* α-TiPt: DFT-r2SCAN logarithmic derivative of the magnetic moment with respect to volume 3.59, bulk modulus −V(∂P/∂V) 202 GPa
* intermetallic Eu$_{3}$Pd$_{2}$ (space group #148): DFT-r2SCAN logarithmic derivative of the magnetic moment with respect to volume 0.00, bulk modulus −V(∂P/∂V) 39.4 GPa
* barium strontium niobium oxide (BaSrNbO$_{4}$) (space group #107): DFT-r2SCAN logarithmic derivative of the magnetic moment with respect to volume 0.28, bulk modulus −V(∂P/∂V) 130 GPa
* intermetallic V$_{6}$Mn$_{5}$Fe (space group #71): DFT-r2SCAN logarithmic derivative of the magnetic moment with respect to volume 1.74, bulk modulus −V(∂P/∂V) 92.3 GPa
* HfFe4Si2 (space group Pnnm): DFT-r2SCAN logarithmic derivative of the magnetic moment with respect to volume 1.28, bulk modulus −V(∂P/∂V) 164 GPa
* MnIr8 (space group I4/mmm): DFT-r2SCAN logarithmic derivative of the magnetic moment with respect to volume 1.85, bulk modulus −V(∂P/∂V) 328 GPa
* LaMn$_{2}$GeC (space group #63): DFT-r2SCAN logarithmic derivative of the magnetic moment with respect to volume 0.99, bulk modulus −V(∂P/∂V) 86.9 GPa
* intermetallic YSc (space group #51): DFT-r2SCAN logarithmic derivative of the magnetic moment with respect to volume 0.35, bulk modulus −V(∂P/∂V) 46.9 GPa